DFT results

r²SCAN on HSE06 geometries gives the Ti$_{\mathrm{Zr}}$–Va$_{\mathrm{O}}$ center in monoclinic zirconium oxide (charge +1, spin 1/2, on the O site with 3 Zr at a mean 2.09 Å, about C1 symmetry, nucleus: O with 1 Ti at 2.02 Å and 3 Zr at 2.15 to 2.27 Å, 2.02 Å from the atom with the most spin) (remark: in a test radical the isotropic part was over 25% off the all-electron value) a ¹⁷O Fermi contact term of -3.47 MHz and an axial component of the ¹⁷O hyperfine tensor, (A∥ − A$_{iso}$)/2 of -3.03 MHz.

HSE gives F on O's site next to Ga on Al's site in alpha-Al2O3 (R-3c) (charge 0, spin 1/2, about C1 symmetry, nucleus: O with 3 Al at 1.82 to 1.94 Å and 1 Ga at 1.93 Å, 1.93 Å from the atom with the most spin) (remark: this charge is never the stable one) a ¹⁷O Fermi contact term of -106 MHz, an axial component of the ¹⁷O hyperfine tensor, (A∥ − A$_{iso}$)/2 of -13.3 MHz, a ¹⁷O NQCC of 2.50 MHz, an electric field gradient asymmetry parameter of 0.23, an atomic spin population (Voronoi partitioning) of 0.085 electrons and an integrated s spin density inside the atomic PAW sphere of 0.012 electrons.